Calculated properties

Within r2SCAN, HfTi2TaN4 (P2/m) is found to have an atomic volume of 10 A^3/atom. Within r2SCAN, MgAu7Al2 (I4/mmm) is found to have an atomic volume of 18 A^3/atom.